DFT results

- RuCo2Ni3Al6 (P2/m): MGGAC density of states within about 0.4 eV of the Fermi level 0.341 states/eV per atom, spin polarisation near the Fermi level 19.51 %, largest spin moment on one atom 0.717 μB
- ordered Hf0.25Zr0.75P (Pm-3m), neutral V_Zr, 32-atom supercell: DFT-PBEsol density of states within about 0.4 eV of the Fermi level 0.421 states/eV per atom
- LaPt3B (P4mm), Au_Pt (9-fold site), 8.33% Au doping: DFT-r2SCAN density of states within about 0.4 eV of the Fermi level 0.328 states/eV per atom
- TaMnGe (P-62m): DFT-r2SCAN density of states within about 0.4 eV of the Fermi level 0.702 states/eV per atom, spin polarisation near the Fermi level -24.08 %, largest spin moment on one atom 3.021 μB
- MgCr5Te8 (F-43m): DFT-PBEsol density of states within about 0.4 eV of the Fermi level 0.278 states/eV per atom, spin polarisation near the Fermi level 89.15 %, largest spin moment on one atom 3.553 μB
- PdAl5 (I4/mcm), In substituting for Pd, 1 in 8: DFT-r2SCAN density of states within about 0.4 eV of the Fermi level 0.248 states/eV per atom
- RhIn2S4 (Imma), Cl_S (next to 3 In and 1 Rh), 1 of 16 replaced: MS-PBEl density of states within about 0.4 eV of the Fermi level 0.223 states/eV per atom
- ZrIrSn (P-62c), Pt_Ir (10-fold site), 1 of 12 replaced: DFT-r2SCAN density of states within about 0.4 eV of the Fermi level 0.323 states/eV per atom
- Mo4Al3 (I4/mmm): DFT (LDA) density of states within about 0.4 eV of the Fermi level 0.535 states/eV per atom
- Ni3Ga7 (Im-3m), Pt substituting for Ni, 1 in 12: r²SCAN+rVV10 density of states within about 0.4 eV of the Fermi level 0.242 states/eV per atom
- Bi4Se2S (R-3m): MS1 density of states within about 0.4 eV of the Fermi level 0.148 states/eV per atom
- Sc5Ge3 (P63/mcm), Lu substituting for Sc (8-fold site), 1 in 20: DFT-PBEsol density of states within about 0.4 eV of the Fermi level 0.658 states/eV per atom
- CaYNi2As2 (P6_3/mmc), neutral Ca_As, 36-atom supercell: r²SCAN+rVV10 density of states within about 0.4 eV of the Fermi level 0.466 states/eV per atom
- Sr3Ta2TiO9 (P-3m1), neutral V_Ta, 30-atom supercell: DFT-HSE06 density of states within about 0.4 eV of the Fermi level 0.253 states/eV per atom
- InAl2C (P6_3/mmc): DFT (LDA) density of states within about 0.4 eV of the Fermi level 0.172 states/eV per atom
- Ca2PtNiN (P4/mmm), neutral Ca_Pt, 30-atom supercell: AM05 density of states within about 0.4 eV of the Fermi level 0.472 states/eV per atom